{"compound": "Cu2Pt3Pd2", "space_group": "C2/m, no. 12", "method": "r2SCAN", "(Vxx − Vyy)/Vzz at the Pd site": 0.49}
{"compound": "Ti4BaO9", "space_group": "Pmmn, no. 59", "system": "Cl-on-O substitution, Wyck. 4e, frac. coords 0.25 0.6 0.94, defect's lowest-energy growth limit", "method": "r²SCAN with HSE06 band edges", "remark": "further charges may be stable", "midgap formation energy [eV]": 0.59}
{"compound": "Mn3Ni3S8", "space_group": "R-3m, no. 166", "method": "r²SCAN+SOC", "Mn orbital moment for magnetization along the c axis [μB]": 0.005, "orbital moment μL of Mn for spins parallel to the a axis [μB]": 0.004}
{"compound": "Zn5AuY2", "space_group": "Cmcm, no. 63", "system": "Au-197 Moessbauer spectrometry", "method": "r2SCAN", "quadrupole splitting ΔEQ of Au [mm/s]": 2.74, "Vzz(Au) [×10²¹ V/m²]": 25.7, "(Vxx − Vyy)/Vzz at the Au site": 0.17}
{"compound": "Co2Al9(001) grown on SiC(100) [F-43m]", "method": "r²SCAN+rVV10", "shortest nearest-neighbour distance across the interface [angstrom]": 2.00}
{"compound": "Sc2O2S", "space_group": "P63/mmc, no. 194", "system": "Mg-on-Sc substitution, at the allowed chemical potentials that minimize its formation energy", "method": "r²SCAN with HSE06 band edges", "midgap formation energy [eV]": 0.15}
{"compound": "Al11IrY", "space_group": "C2/m, no. 12", "method": "r2SCAN", "Vzz(Ir) [×10²¹ V/m²]": 5.21, "(Vxx − Vyy)/Vzz at the Ir site": 0.24, "magnitude of the Ir quadrupole coupling constant [MHz]": 103, "highest Ir NQR frequency [MHz]": 51.9}
{"compound": "GaInZnO4", "space_group": "R3m, no. 160", "system": "W-on-Ga substitution, at the allowed chemical potentials that minimize its formation energy", "method": "r²SCAN with HSE06 band edges", "remark": "further charges may be stable", "midgap formation energy [eV]": -1.18}